{"compound": "monoclinic Mg4W2O9", "space_group": "#15", "method": "r2SCAN+U", "shear modulus [GPa]": 76.8, "Young's modulus [GPa]": 198, "Poisson ratio": 0.29, "density [g/cm³]": 6.30, "hydrostatic bulk modulus [GPa]": 157, "universal anisotropy index": 0.12}
{"compound": "Sc2InC MAX phase", "method": "r2SCAN", "field gradient Vzz (Sc) [×10²¹ V/m²]": 1.35, "field gradient's asymmetry (Sc)": 0.00, "quadrupole coupling size (Sc) [MHz]": 7.17, "highest NQR line (Sc) [MHz]": 1.54, "field gradient Vzz (In) [×10²¹ V/m²]": -32.2, "field gradient's asymmetry (In)": 0.00}
{"compound": "triclinic TlAlSn2F8", "space_group": "#2", "method": "r2SCAN shifted to the HSE06 gap", "onset of direct absorption at 1 per μm [eV]": 4.48, "theoretical onset above band gap [eV]": 0.23, "onset of direct absorption at 10 per μm [eV]": 4.78, "direct absorption at 589 nm [per μm]": 0.00, "efficiency of an ideal solar cell 0.5 μm thick by direct absorption [%]": 0.0}
{"compound": "rhombohedral Na2LiPuBr6", "space_group": "#146", "method": "r2SCAN+rVV10", "energy above hull [meV/atom]": 32, "cohesive energy [eV/atom]": 3.46, "density [g/cm³]": 4.42, "formation energy with spin-orbit coupling [eV/atom]": -1.796}
{"compound": "orthorhombic BaInSn3", "space_group": "#63", "method": "r2SCAN", "interband ε2 (0.5 eV)": 35, "interband ε2 (0.75 eV)": 15, "interband ε2 (1 eV)": 16, "interband ε2 (1.25 eV)": 17, "interband ε2 (1.5 eV)": 19, "interband ε2 (2 eV)": 24}
{"compound": "monoclinic BaAg2SnSe2S2", "space_group": "#5", "method": "r2SCAN+rVV10", "elastic constant (C44) [GPa]": 17.7, "elastic constant (C55) [GPa]": 15.6, "elastic constant (C66) [GPa]": 12.3, "elastic constant (C15) [GPa]": -12.4, "elastic constant (C25) [GPa]": -2.8, "elastic constant (C35) [GPa]": -9.0}
{"compound": "Sr2MgAg3Ga4", "space_group": "P-4m2", "method": "r2SCAN", "interband ε2 (3 eV)": 7.4, "interband ε2 (5 eV)": 4.3}
{"compound": "triclinic Ca2InS4", "space_group": "#2", "method": "r2SCAN", "mean electron effective mass [electron masses]": 1.40}